Calculated properties

r2SCAN run on C6Si5V in P-4m2, no. 115 finished: density of states within about 0.4 eV of the Fermi energy = 0.191 states/eV per atom
PBEsol run on intermetallic NaYPd10 in P6/mmm, no. 191, -0.8% [0001] uniaxial strain finished: density of states within about 0.4 eV of the Fermi energy = 0.819 states/eV per atom, strain energy = 0.651 meV/atom, longitudinal stress in uniaxial tension (+) or compression (−) = -1.640 GPa
PBEsol run on InVO3 in Pnma finished: density of states within about 0.4 eV of the Fermi energy = 0.490 states/eV per atom, spin polarization near the Fermi level = 93.32 %, highest spin magnetic moment among all atomic sites = 1.421 Bohr magnetons
PBEsol run on intermetallic IrNi5Cu2Al8 in Cmmm, no. 65, +1.2% [100] uniaxial strain finished: density of states within about 0.4 eV of the Fermi energy = 0.360 states/eV per atom, strain energy = 0.320 meV/atom, longitudinal stress in uniaxial tension (+) or compression (−) = 0.565 GPa
PBEsol run on Ca3Cl2Cu2O4 in I4/mmm, no. 139, -2.4% [001] uniaxial strain finished: density of states within about 0.4 eV of the Fermi energy = 0.144 states/eV per atom, strain energy = 1.748 meV/atom, longitudinal stress in uniaxial tension (+) or compression (−) = -1.856 GPa
PBEsol run on nickel copper antimonide NiCu8Sb3 in I-4m2, no. 119, -0.5% [001] uniaxial strain finished: density of states within about 0.4 eV of the Fermi energy = 0.372 states/eV per atom, strain energy = 0.155 meV/atom, longitudinal stress in uniaxial tension (+) or compression (−) = -0.520 GPa
PBE run on Ti3Nb3Al2C4 in P3m1 finished: density of states within about 0.4 eV of the Fermi energy = 0.361 states/eV per atom
PBE run on chromium iron nickel phosphide CrFeNi2P2 in P-62m, no. 189 finished: density of states within about 0.4 eV of the Fermi energy = 0.777 states/eV per atom, spin polarization near the Fermi level = -19.86 %, highest spin magnetic moment among all atomic sites = 1.741 Bohr magnetons
WC run on intermetallic CaMg4Y in P-6m2, no. 187, (0001) biaxial strain, ε = -1.6% finished: density of states within about 0.4 eV of the Fermi energy = 0.820 states/eV per atom, strain energy = 3.723 meV/atom, average in-plane stress (σxx + σyy)/2 (tensile > 0) = -1.486 GPa
SCAN run on SbBP2 in P3m1 finished: density of states within about 0.4 eV of the Fermi energy = 0.249 states/eV per atom
LDA run on vanadium tungsten oxide VWO5 in Pmn2_1, no. 31 finished: density of states within about 0.4 eV of the Fermi energy = 0.231 states/eV per atom, spin polarization near the Fermi level = 62.72 %, highest spin magnetic moment among all atomic sites = 0.734 Bohr magnetons
PBE run on intermetallic LaNi3 in R-3m, no. 166, (0001) biaxial strain, ε = -0.5% (remark: doubtful) finished: density of states within about 0.4 eV of the Fermi energy = 0.827 states/eV per atom
WC run on cesium rubidium silver fluoride CsRbAg2F6 in I422, no. 97 finished: density of states within about 0.4 eV of the Fermi energy = 0.254 states/eV per atom
r2SCAN+rVV10 run on molybdenum vanadium sulfide MoVS4 in P-3m1, no. 164 finished: density of states within about 0.4 eV of the Fermi energy = 0.146 states/eV per atom, spin polarization near the Fermi level = -34.47 %, highest spin magnetic moment among all atomic sites = 0.966 Bohr magnetons
r2SCAN run on MnFe2Pt4Ni5 in Pmmm finished: density of states within about 0.4 eV of the Fermi energy = 0.501 states/eV per atom, spin polarization near the Fermi level = -36.13 %, highest spin magnetic moment among all atomic sites = 3.851 Bohr magnetons
PBE+D3(BJ) run on TiMoS2Se2 in P3m1, +1% uniaxial strain along [11-20] (remark: doubtful: the average over energy may be far from the value at the Fermi level itself, and can even change the other way) finished: density of states within about 0.4 eV of the Fermi energy = 0.288 states/eV per atom
r2SCAN run on BBaCuLaO5 in P4bm, no. 100, under +3% shear between [001] and [100] finished: density of states within about 0.4 eV of the Fermi energy = 0.098 states/eV per atom, strain energy = 1.667 meV/atom, τ_shear = 1.361 GPa
r2SCAN+D3(BJ)-ATM+SOC run on Sb3B5N8 in P3m1, on the lattice of Al3B5N8 finished: density of states within about 0.4 eV of the Fermi energy = 0.090 states/eV per atom
PBE run on lithium niobium sulfide LiNbS2 in P-3m1, no. 164 finished: density of states within about 0.4 eV of the Fermi energy = 0.328 states/eV per atom
r2SCAN+rVV10 run on Sn2Se3Te in P3m1 finished: density of states within about 0.4 eV of the Fermi energy = 0.425 states/eV per atom
PBEsol+D3(BJ) run on I4Sb in Imma, no. 74 (remark: doubtful) finished: density of states within about 0.4 eV of the Fermi energy = 0.698 states/eV per atom
revPBE run on intermetallic Au2In3Sn in R3m, no. 160 finished: density of states within about 0.4 eV of the Fermi energy = 0.345 states/eV per atom
r2SCAN run on intermetallic PdNi in Pmmn, no. 59, alternating spin-up and spin-down (110) planes (remark: doubtful) finished: density of states within about 0.4 eV of the Fermi energy = 1.235 states/eV per atom
PBE run on molybdenum carbide Mo6C5 in C2/m, no. 12, (001) in-plane biaxial strain of +1.6%, no out-of-plane cell relaxation finished: density of states within about 0.4 eV of the Fermi energy = 0.610 states/eV per atom, strain energy = 7.513 meV/atom, average in-plane stress (σxx + σyy)/2 (tensile > 0) = 6.241 GPa
PBE run on scandium yttrium nitride Sc2YN3 in P-3m1, no. 164, cell parameters taken from Sc2InN3 finished: density of states within about 0.4 eV of the Fermi energy = 0.039 states/eV per atom
PBEsol run on niobium molybdenum nitride Nb2MoN3 in P-6m2, no. 187 finished: density of states within about 0.4 eV of the Fermi energy = 0.359 states/eV per atom
r2SCAN+D3(BJ) run on Nb4S5Se3 in P3m1, +3% biaxial strain in the (0001) plane (remark: doubtful) finished: density of states within about 0.4 eV of the Fermi energy = 0.698 states/eV per atom
PBEsol run on L12 AlFe3, alternating spin-up and spin-down (111) planes finished: density of states within about 0.4 eV of the Fermi energy = 1.187 states/eV per atom, highest spin magnetic moment among all atomic sites = 1.590 Bohr magnetons, relative energy vs. the run started from ferromagnetic order = 154.5 meV per Fe atom [lab value: AlFe3 (Fm-3m): ordered moment 1.46 μB (for Fe, Fe II site, average)]
PBEsol run on tin zirconium niobium oxide SnZrNb2O8 in Pmm2, no. 25, cell parameters taken from SnZrTi2O8 (remark: doubtful) finished: density of states within about 0.4 eV of the Fermi energy = 0.481 states/eV per atom
PBEsol run on intermetallic HfAu3 in R-3m, no. 166 finished: density of states within about 0.4 eV of the Fermi energy = 0.640 states/eV per atom
PBEsol run on intermetallic Ag5In3Sn4 in Pmm2, no. 25 finished: density of states within about 0.4 eV of the Fermi energy = 0.367 states/eV per atom
PW91 run on AsGa7Sb6 in R3m, no. 160 (remark: doubtful) finished: density of states within about 0.4 eV of the Fermi energy = 0.034 states/eV per atom